DFT results

Within r2SCAN, Ga at infinite dilution in C54 TiGe2 [Fddd, no. 70] is found to have a Ga solution energy E_sol of -0.03 eV, a ΔH_sol(Ga) at saturation of 0.06 eV, a Ga impurity relaxation volume Ω_rel of 0.7 Å^3 and a heat of solution at saturation minus that from the element of 0.09 eV.